Simulation summary

oP10-chromium tetraboride
functional: r²SCAN
degree of elongation of the equilibrium particle shape: 1.19
Wulff shape flatness: 1.223
relative area of the most exposed facet family in the Wulff construction: 48 %
average surface energy of the equilibrium crystal shape: 2.96 J m⁻²
formation energy E_f of 5 nm NPs: -0.093 eV/atom
sphericity (Wulff construction): 0.90

Ca₂MnPt₂ (#71), neutral v_{Mn} center
functional: r²SCAN
change in total cell magnetization due to one vacancy: 4.26 μ_B

Sr7MgMn4Fe4O24 (R3m), (01-12) surface
functional: r²SCAN
specific surface energy: 1.20 J m⁻²

Zr4AlN2 (P63/mmc)
functional: r²SCAN
average surface energy of the equilibrium crystal shape: 1.806 J m⁻²
relative area of the most exposed facet family in the Wulff construction: 39 %
Wulff shape flatness: 1
degree of elongation of the equilibrium particle shape: 1.19
sphericity (Wulff construction): 0.94
formation energy E_f of 5 nm NPs: -1.025 eV/atom

La3ScO6 (Ia-3)
functional: G0W0 from r2SCAN (with r2SCAN's spin-orbit coupling added)
calculated offset of the smallest direct gap above the band gap in G0W0 with SOC: 0.18 eV

PbSn3 (P-4m2), (210) surface
functional: r2SCAN+rVV10
specific surface energy: 0.66 J m⁻²

LaPdCd (#189)
functional: r²SCAN
ρ: 8.28 g/cm3
decomposition energy (negative if stable): -2 meV per atom
cohesive energy (E_coh): 3.76 eV/atom
density of states at the Fermi level: 0.70 per eV per atom

VCrCo₆ (#187)
functional: r²SCAN
ΔE_f: 0.06 eV/atom

Ba₈Cu₈O₁₉ (#1)
functional: r²SCAN
remark: the magnetic order is undecided
maximum local magnetic moment: 0.50 μ_B
net magnetization: 0.04 T
magnitude of the spin polarisation P at the Fermi energy: 71 %
energy of the lowest non-ferromagnetic order relative to the ferromagnetic state: -2 meV per magnetic atom

Li2Mg2Ag5 (I4/mmm)
functional: r²SCAN
ρ: 6.59 g/cm3
decomposition energy (negative if stable): 17 meV per atom
cohesive energy (E_coh): 2.49 eV/atom
density of states at the Fermi level: 0.30 per eV per atom

Hg2SnSe4 (I-4), (100) surface
functional: r2SCAN+rVV10
specific surface energy: 0.55 J m⁻²

strontium dioxide (#139)
functional: r2SCAN, with faces that a learned potential relaxed and DFT didn't
5 nm particle formation energy from slabs optimized with a machine learning potential rather than DFT: -2.016 eV/atom

NbNiB2 (Pnma)
functional: r²SCAN
ρ: 7.52 g/cm3
decomposition energy (negative if stable): -34 meV per atom
cohesive energy (E_coh): 6.54 eV/atom
density of states at the Fermi level: 0.23 per eV per atom

beryllium aluminium oxide (#62)
functional: r²SCAN
depth of the in-gap state of the self-trapped hole: 2.49 eV
self-trapped hole (STH) binding energy: 0.807 eV

Mg4Zr3 (I4/mmm)
functional: r2SCAN+rVV10
bulk modulus K: 61 GPa

YAl₇Te₁₆O₄₄ (#1)
functional: r2SCANh
net spin moment: 0.00 μ_B/atom